DFT results

Rb$_{2}$Ag$_{17}$ [Fmmm, orthorhombic] was studied in r2SCAN+rVV10, where its ΔE$_{f}$ equals 0.04 eV atom⁻¹.